Calculated properties

Within r²SCAN, the (101) surface of SrAu2 (Imma) (ending in 2 Au over Sr) is found to have an isotropic part of the surface stress tensor (positive for tension) of 0.6 N/m.
Within r2SCAN+rVV10 with HSE06 band edges, interstitial H in Sr2YAlTe5 (Cmc21) (Δμ at the growth limit of lowest defect ΔHf) is found to have a formation energy (EF = Eg/2) of 1.57 eV.